At the r2SCAN+D4 level, ScSb3Te6 (No. 166) shows an average volume per atom of 32.7 Å^3/atom.